Task: estimate the RPBE//r²SCAN+rVV10 result for the reaction MoO2(acac)2 → C10H13MoO6* + H* (by C-H scission; MoO2(acac)2 = bis(acetylacetonato)dioxomolybdenum) on clean Cu(111) (1.48 nm² cell) (remark: r2SCAN+rVV10 missed its lab check on barriers; from a constrained structure, not a true saddle).
Answer: activation barrier from the adsorbed state 1.51 eV and transition-state energy relative to the separated reactants 2.34 eV

Task: estimate the optB88-vdW//r²SCAN+rVV10 result for the reaction Mo(NMe2)3* + H2 → MoH(NMe2)2* + HNMe2 on amorphous HfO2 (6.7 OH per nm²) with Mo(NMe2)4 chemisorbed at a surface O-H site as O-Mo(NMe2)3* after loss of one dimethylamine molecule (1.19 nm² cell) (remark: not checked against measurements; one patch of a glass that a learned potential made; the precursor's own reaction is doubtful).
Answer: activation barrier from the adsorbed state 0.80 eV, transition-state energy relative to the separated reactants 0.68 eV, ΔEr for forming the adsorbed products from the non-interacting reactants -0.10 eV, net reaction energy with reactants and products at infinite separation 0.67 eV and reaction energy for desorption of the gaseous product 0.77 eV

Q: What does optB88-vdW//r²SCAN+rVV10 give for the reaction C11H19O2* + H2 → Hthd + H* at a full inhibitor layer of 2,2,6,6-tetramethyl-3,5-heptanedione (enol) (bound by Hthd → C11H19O2* + ½ H2; 1.3 per nm²) on clean Mo(110) (1.54 nm² cell) (remark: r2SCAN+rVV10 missed its lab check on layers' densities and losses; a bond of the adsorbed molecule is much longer than in the gas; a higher saddle may lie on the way)?
A: The activation barrier from the adsorbed state is 1.15 eV.

Task: estimate the HSE06-D3(BJ)//r²SCAN+rVV10 result for the reaction N-H* + Hf(OtBu)4 → N-Hf(OtBu)3* + tBuOH (Hf(OtBu)4 = tetrakis(tert-butoxo)hafnium) on amorphous Si3N4 with F and NH surface densities of 4.3 and 4.3 nm⁻², respectively (1.16 nm² cell) (remark: not checked against measurements; its edge-sharing tetrahedra may be unusually reactive; one patch of a glass that a learned potential made; the slab has a lower form).
Answer: ΔEr for forming the adsorbed products from the non-interacting reactants -1.37 eV, net reaction energy with reactants and products at infinite separation -0.63 eV and reaction energy for desorption of the gaseous product 0.74 eV

Q: What does transition-state theory on optB88-vdW//r²SCAN+rVV10 give for (cyclopentadienyl)tris(dimethylamido)zirconium adsorbed on a full inhibitor layer of (dimethylamino)trimethylsilane (bound by SiMe3(NMe2) + H* → SiC3H9* + C2H7N; 2.8 per nm²), less one molecule per cell, on amorphous SiO2 surface with an OH density of 4.1 nm⁻² (1.45 nm² cell) (remark: not checked against measurements; one patch of a glass that a learned potential made; the slab has a lower form; with estimated vibrations)?
A: The molecular desorption activation energy from the local Arrhenius slope at 250 °C is 0.92 eV, the log10 of the molecular desorption rate constant in s⁻¹ at 150 °C is 8.0, the log10 of the molecular desorption rate constant in s⁻¹ at 250 °C is 10.1 and the log10 of the molecular desorption rate constant in s⁻¹ at 350 °C is 11.5.

Task: estimate the rev-vdW-DF2//r²SCAN+rVV10 result for H2 adsorbed on a full inhibitor layer of trimethoxy(propyl)silane (bound by Si(nPr)(OMe)3 → SiC5H13O2* + CH3O*; 1.3 per nm²) on clean C54-TiSi2(001) surface (1.57 nm² cell) (remark: r2SCAN+rVV10 missed its lab check on layers' densities and losses; the slab has a lower form).
Answer: adsorption energy of the intact molecule, negative when bound -0.35 eV

Q: What does r²SCAN+rVV10 give for H2 adsorbed on a full inhibitor layer of 3-hexyne (bound by hexyne → C6H9* + ½ H2; 3.0 per nm²) on bare Pt(111) (1.67 nm² cell)?
A: The supercell dipole moment change due to adsorption, positive when the positive end points to the vacuum is -0.01 e Å, the adsorbate-induced work function shift is 0.00 eV, the ZPE correction to the adsorption energy is 0.04 eV and the entropy of adsorption in the harmonic approximation at 250 °C and 1 bar is -61 J/(mol K).

Q: What does optB88-vdW//r²SCAN+rVV10 give for tricarbonyl(trimethylenemethane)ruthenium adsorbed on a full inhibitor layer of 1-hexene (bound by BuCHCH2 → C6H11* + ½ H2; 4.4 per nm²), less one molecule per cell, on clean Ru(0001) (1.57 nm² cell) (remark: not checked against measurements; it binds more strongly between the inhibitors)?
A: The adsorption energy of the intact molecule, negative when bound is -1.01 eV.

Q: What does optB88-vdW//r²SCAN+rVV10 give for SiH3(NSi2H6) adsorbed on a full inhibitor layer of aniline (bound by aniline → C6H6N* + ½ H2; 2.7 per nm²) on bare W(110) (1.48 nm² cell) (remark: not checked against measurements; it binds more strongly between the inhibitors)?
A: The adsorption energy of the intact molecule, negative when bound is -0.79 eV.

Task: estimate the transition-state theory on HSE06-D3(BJ)//r²SCAN+rVV10 result for the reaction Ru(chd)(CO)3 → Ru(chd)(CO)2* + CO (Ru(chd)(CO)3 = tricarbonyl(1,3-cyclohexadiene)ruthenium) on amorphous WO3 with 4.1 × 10¹⁴ OH/cm² (model of W native oxide) (1.46 nm² cell, gas at 10 Pa) (remark: r2SCAN+rVV10 missed its lab check on sticking probabilities; a lower path may exist; one patch of a glass that a learned potential made).
Answer: log10 of the net rate per site in s⁻¹ at 150 °C, for this reaction in the absence of competing ones -11.5, log10 of the net rate per site in s⁻¹ at 250 °C, for this reaction in the absence of competing ones -9.3, log10 of the net rate per site in s⁻¹ at 350 °C, for this reaction in the absence of competing ones -7.7 and log10 of the net rate per site in s⁻¹ at 450 °C, for this reaction in the absence of competing ones -6.6

Q: What does transition-state theory on r²SCAN+rVV10 give for MoOF4 adsorbed on a full inhibitor layer of acetylacetone (enol) (bound by Hacac + OH* → C5H7O2* + H2O; 3.6 per nm²), less one molecule per cell, on amorphous Al2O3 surface with an OH density of 7.2 nm⁻² (1.11 nm² cell) (remark: not checked against measurements; one patch of a glass that a learned potential made; the slab has a lower form; with estimated vibrations)?
A: The log10 of the molecular desorption rate constant in s⁻¹ at 250 °C is 5.9, the log10 of the molecular desorption rate constant in s⁻¹ at 400 °C is 8.6 and the log10 of the molecular desorption rate constant in s⁻¹ at 550 °C is 10.2.

Task: estimate the transition-state theory on rev-vdW-DF2//r²SCAN+rVV10 result for H2 adsorbed on (0001) face of AlN with NH2 on three quarters of the surface aluminum atoms and NH3 on the remainder, after MoOCl4 converts one N-H* site to N-MoOCl3* with loss of HCl (1.00 nm² cell) (remark: not checked against measurements; the polar slab has an unscreened field; the precursor's own reaction is doubtful).
Answer: molecular desorption activation energy from the local Arrhenius slope at 250 °C 0.02 eV

Task: estimate the r²SCAN+rVV10 result for (cyclopentadienyl)tris(dimethylamido)zirconium adsorbed on a full inhibitor layer of butanethiol (bound by BuSH → C4H9S* + ½ H2; 5.6 per nm²) on clean TiN (100) facet (1.78 nm² cell) (remark: the reference layer relaxed to a lower form).
Answer: minimum distance between hydrogen atoms of the molecule and hydrogen atoms of the inhibitors 2.16 Å, z-position of the precursor Zr relative to the top heavy atom of the undisturbed layer 4.1 Å and total Bader charge of the adsorbed molecule 0.01 e

Task: estimate the r²SCAN+rVV10 result for the reaction RuO3(OH)* + H2 → RuHO2(OH)2* on disordered RuO2 layer on Ru(0001), with 3.8 OH per nm² (a model of ruthenium's native oxide), carrying the product of O-H* + RuO4 → O-RuO3(OH)* (1.57 nm² cell) (remark: not checked against measurements; its electronic state is in doubt; one patch of a glass that a learned potential made; the reference surface relaxed to a lower form; the surface rearranged as it relaxed).
Answer: ΔEr for forming the adsorbed products from the non-interacting reactants -0.43 eV

Task: estimate the transition-state theory on HSE06-D3(BJ)//r²SCAN+rVV10 result for the reaction O-H* + MoO2(acac)2 → O-MoO2(acac)* + Hacac (MoO2(acac)2 = bis(acetylacetonato)dioxomolybdenum) on hydroxylated monoclinic ZrO2(-111), with 4.5 bridging OH per nm² (1.33 nm² cell, gas at 10 Pa) (remark: r2SCAN+rVV10 missed its lab check on sticking probabilities; with estimated vibrations).
Answer: log10 of the rate constant of the reverse reaction in s⁻¹ at 250 °C -4.2 and log10 γ (γ = reaction probability per collision) at 250 °C 0.0

Q: What does transition-state theory on rev-vdW-DF2//r²SCAN+rVV10 give for tricarbonyl(trimethylenemethane)ruthenium adsorbed on a full inhibitor layer of aniline (bound by aniline + OH* → C6H6N* + H2O; 2.7 per nm²), less one molecule per cell, on amorphous MoO3 with 4.1 OH per nm² (a model of molybdenum's native oxide) (1.46 nm² cell, gas at 10 Pa) (remark: not checked against measurements; one patch of a glass that a learned potential made; with estimated vibrations)?
A: The log10 θeq of the intact molecule at 250 °C, neglecting reactions is -6.2.